Formula & Symmetry & Functional & Calculated E$_{gap}$ [eV] \\
\hline
ZnAl$_{2}$GeN$_{4}$ & Pmn2$_{1}$ & r2SCANh & 4.37 \\